Formula  Symmetry  Method  Calculated band gap Eg [eV]
AlInMgTe4  I-4  DD-RSH-CAM  2.60